First-principles data

crystal & space group & system & theory & remark & result & experimental value \\
\hline
SnGeS2 & P21/m & - & rev-vdW-DF2 & - & calculated energy gap 0.8 eV & - \\
SnSi5C6 & P3m1 & +4.5% uniaxial strain along [0001] & PBEsol & - & energy difference ΔE with respect to the unstrained lattice 32.08 meV per atom; uniaxial stress σ (positive in tension) 19.83 GPa & - \\
AlGaN2 & P3m1 & +0.8% biaxial strain in the (0001) plane & revPBE+D3(BJ) & - & reciprocal of the direction-averaged inverse hole effective mass 0.712 mₑ & - \\
Sn2WSiO8 & R3m & at 2 GPa & r2SCAN & - & reciprocal of the direction-averaged inverse hole effective mass 3.005 mₑ & - \\
Al5P2As2Sb & Imm2 & - & WC & doubtful: it includes the strain energy of another functional's geometry & formation energy from the elements -0.4 eV atom⁻¹ & - \\
ScLa2O2 & I4/mmm & - & PBEsol & doubtful: a missing or small moment may come from starting with too little spin, or none & density of states within about 0.2 eV of the Fermi energy 1.782 states/eV per atom & - \\
CoLiPO4 & Pnma & +3% uniaxial strain along [010] & SevenNet-0 (machine-learned potential) & - & energy difference ΔE with respect to the unstrained lattice 2.682 meV per atom; uniaxial stress σ (positive in tension) 2.753 GPa & - \\
Zn3SeTe2 & P3m1 & - & PET-OMat-S (machine-learned potential) & - & bulk elastic modulus 45 GPa & - \\
Na4LiBr5 & I4/mmm & +1% uniaxial strain along [001] & PBE & - & a-axis length 4.209 Å; unit-cell edge length c 29.86 Å; D_calc 3.129 g/cm3; mean nearest-neighbor separation 2.910 Å; d_min(Li–first shell) 2.827 Å; longest Li–neighbour distance in the first coordination sphere 2.976 Å & - \\
AgAuPd2 & C2/m & - & PET-OMat-S (machine-learned potential) & - & lowest zone-centre optic mode frequency (negative when imaginary) 79.31 cm^-1 & - \\
Ga3InAs2Sb2 & P3m1 & +0.8% biaxial strain in the (0001) plane & PW91 & - & energy difference ΔE with respect to the unstrained lattice 1.183 meV per atom; average in-plane stress (tensile positive) 0.834 GPa & - \\
Pb3SeTe2 & P3m1 & - & PET-OMAD-S (machine-learned potential) & - & formation energy from the elements -0.2 eV atom⁻¹ & - \\
Fe9NiPd2 & P4/mmm & - & EAM (force field) & doubtful: it relaxed to a cell whose proportions differ from the given one's by over 8% & bulk elastic modulus 174 GPa & - \\
Sn2PbBaO6 & Amm2 & - & MACE-MPA-0 (machine-learned potential) & - & atomic volume 15 Å³/atom & - \\
C15 V2Ta & Fd-3m & +1% uniaxial strain along [001] & r2SCAN & - & calculated energy gap 0.0 eV & unstrained V2Ta (C-15, Fd-3m): band gap = 0 eV (a metal, no gap) \\
Sn3Si4Ge7 & R3m & R3m order with 29% unlike pairs & PBEsol & - & a-axis length 4.088 Å; unit-cell edge length c 70.31 Å; D_calc 4.781 g/cm3; mean nearest-neighbor separation 2.456 Å & - \\
NiNaSi3O8 & P-1 & - & PBE+U & - & atomic volume 13 Å³/atom & - \\
triclinic CaGe2O5 & - & +3% uniaxial strain along [010], other dimensions held & rigid-ion Morse (force field) & doubtful & energy difference ΔE with respect to the unstrained lattice 7.955 meV per atom; uniaxial stress σ (positive in tension) 6.831 GPa & - \\
Zn5S3SeTe & Imm2 & - & LAK & - & atomic volume 23 Å³/atom & - \\
Sb2Te3 & R-3m & at 1.5 GPa & PBE+D3(BJ) & - & lowest zone-centre optic mode frequency (negative when imaginary) 56.05 cm^-1 & - \\
HfGeSi2O8 & Immm & on the lattice of HfSnSi2O8 & HSE03 & - & calculated minimum direct energy gap 3.468 eV & - \\
Ni2Pd & Immm & +1.5% uniaxial strain along [001], other dimensions held & MACE-MPA-0 (machine-learned potential) & - & energy difference ΔE with respect to the unstrained lattice 2.242 meV per atom; uniaxial stress σ (positive in tension) 3.708 GPa & - \\
KNa2AuO2 & I4mm & - & GW (G0W0@PBE) & doubtful: the step to a band edge, which was taken from another method's bands, may not hold here & calculated energy gap 3.7 eV & - \\
AlGa4As5 & Cm & - & HSE06@PBE & - & calculated energy gap 1.1 eV & Al0.2Ga0.8As (alloy, F-43m): band gap = 1.76 eV (film, low temperature, -400 mV bias, photocurrent onset) \\